DFT results

Sn₃Pt₂ (P6₃/mmc), neutral Sn antisite on the Pt site, platinum-rich, 30 atoms/cell
functional: MACE-MPA-0 (machine-learned potential)
defect formation energy: 2.62 eV

AlSc₃Y₂N₆ (C2/m), neutral Sc vacancy (site 2 of 2), 36-atom supercell, elemental reference states
functional: DFT-PBE
defect formation energy: 8.87 eV

AlGaNAs (P3m1), neutral N vacancy, 36-atom supercell, elemental reference states
functional: DFT-PBE
defect formation energy: 1.14 eV

GeSc₂Se₂Te₂ (R3m), neutral Te vacancy (next to 3 Ge), 28-atom supercell, elemental reference states
functional: DFT (LDA)
remark: doubtful: it includes the strain energy of another functional's geometry
defect formation energy: 2.31 eV

1T-titanium ditelluride, neutral Ti vacancy, tellurium-rich, 27 atoms/cell
functional: r2SCAN+D3(BJ)
defect formation energy: 1.42 eV

manganese diboride (P6/mmm), neutral B vacancy, boron-rich, 24 atoms/cell
functional: DFT-PBEsol
defect formation energy: 0.62 eV

Ge2Si (P3m1), neutral Ge vacancy (next to 1 Ge and 3 Si), 24-atom cell, Ge-rich
functional: MACE-MPA-0 (machine-learned potential)
defect formation energy: 1.96 eV

Zn4S3Se (P3m1), neutral S vacancy (site 1 of 3), 32-atom cell, from the pure elements
functional: r2SCAN+rVV10
defect formation energy: 4.40 eV

Sn₂S₃Se (Imm2), neutral Sn vacancy (next to 5 S and 1 Se), 24-atom supercell, elemental reference states
functional: PBE+D3
remark: doubtful: it includes the strain energy of another functional's geometry
defect formation energy: 3.03 eV

Al₃GaIn₂P₆ (Cm), neutral Al vacancy (site 2 of 2), 36-atom supercell, elemental reference states
functional: DFT-PBEsol
remark: doubtful: it includes the strain energy of another functional's geometry
defect formation energy: 4.97 eV

BiAgBa (P6₃/mmc), neutral Ag vacancy, 24-atom supercell, elemental reference states
functional: WC
remark: doubtful: it includes the strain energy of another functional's geometry
defect formation energy: 0.45 eV

SnPb₄Te₅ (C2/m), neutral Sn antisite on the Te site (next to 5 Pb and 1 Sn), 30-atom supercell, elemental reference states
functional: DFT-PBEsol
remark: doubtful
defect formation energy: 1.52 eV

defect chalcopyrite CdIn2Se4 (I-4), neutral Cd interstitial, 35-atom cell, from the pure elements
functional: DFT-PBEsol
defect formation energy: 1.34 eV

AlGaIn₂Sb₄ (R3m), neutral In antisite on the Sb site (next to 1 Ga and 3 In), 32-atom supercell, elemental reference states
functional: DFT-PBE
remark: doubtful
defect formation energy: 1.08 eV

SnSi₇C₈ (Pm), neutral C interstitial, 32-atom supercell, elemental reference states
functional: SCAN
remark: doubtful: it includes the strain energy of another functional's geometry
defect formation energy: 4.88 eV

ZnMgO₂ (R3m), neutral Zn vacancy (site 1 of 2), 32-atom supercell, elemental reference states
functional: MACE-MPA-0 (machine-learned potential)
defect formation energy: 4.67 eV

GeSiO₄ (P2/c), neutral Si vacancy, 24-atom supercell, elemental reference states
functional: DFT-PBE
defect formation energy: 13.40 eV

C15 Ir₂Ca (Fd3̄m), neutral Ir antisite on the Ca site, calcium-rich, 24 atoms/cell
functional: DFT-PBE
remark: doubtful: it includes the strain energy of another functional's geometry
defect formation energy: 3.91 eV

WMoGe2Si2 (P4mm), neutral W vacancy, 24-atom cell, from the pure elements
functional: optB88-vdW
remark: doubtful: it includes the strain energy of another functional's geometry
defect formation energy: 2.06 eV

Pt₃TaS₂Se₆ (Pm), neutral Pt vacancy (next to 2 S, 4 Se and 2 Ta), 36-atom supercell, elemental reference states
functional: PET-MAD-S 1.6 (machine-learned potential)
remark: doubtful: it includes the strain energy of another functional's geometry
defect formation energy: 2.29 eV

Al₂PAs (R3m), neutral As interstitial, 52-atom supercell, elemental reference states
functional: DFT-PBEsol
remark: doubtful: it includes the strain energy of another functional's geometry
defect formation energy: 3.33 eV

GeSi3 (R3m), neutral Si-on-Ge antisite (site 1 of 2), 32-atom cell, Si-rich
functional: DFT-PBE
defect formation energy: 0.03 eV

Al₅Ti₂ (R3̄m), neutral Al vacancy (site 3 of 3), titanium-rich, 28 atoms/cell
functional: MACE-MPA-0 (machine-learned potential)
defect formation energy: 0.61 eV

PdCo₃Si₄ (R3), neutral Pd antisite on the Si site (next to 6 Co, 1 Pd and 6 Si), 32-atom supercell, elemental reference states
functional: DFT-r2SCAN
remark: doubtful: it includes the strain energy of another functional's geometry
defect formation energy: 0.54 eV

hafnium silicate (Cmmm), neutral O interstitial, 24-atom supercell, elemental reference states
functional: MACE-MPA-0 (machine-learned potential)
defect formation energy: 3.00 eV

Zn₄S₂SeTe (R3m), neutral S vacancy (site 2 of 2), 32-atom supercell, elemental reference states
functional: SevenNet-l3i5 (machine-learned potential)
defect formation energy: 3.58 eV

ZnCdO₂ (P3m1), neutral Li at an interstitial site, 36-atom supercell, elemental reference states
functional: DFT-r2SCAN
remark: doubtful: it includes the strain energy of another functional's geometry
defect formation energy: -1.45 eV

Mn₂CsP₂ (I4/mmm), neutral Mn vacancy, 25-atom supercell, elemental reference states
functional: DFT-PBEsol
remark: doubtful: the run may have ended in a false, metastable or unconverged electronic or spin state
defect formation energy: 1.71 eV

PtIrCs₄F₁₂ (P3̄m1), neutral H at an interstitial site, 36-atom supercell, elemental reference states
functional: DFT-PBE
defect formation energy: 0.03 eV

Al2Se3 (Cc), neutral Se vacancy (site 3 of 3), 30-atom cell, Se-rich
functional: PET-OMat-S (machine-learned potential)
defect formation energy: 2.30 eV

β-Si3N4 (P63/m), neutral N vacancy (site 1 of 2), 28-atom cell, Si-rich
functional: SevenNet-0 (machine-learned potential)
defect formation energy: 3.42 eV

PdHfSi (Pnma), neutral Si interstitial, 24-atom supercell, elemental reference states
functional: DFT-PBEsol
remark: doubtful: it includes the strain energy of another functional's geometry
defect formation energy: 3.57 eV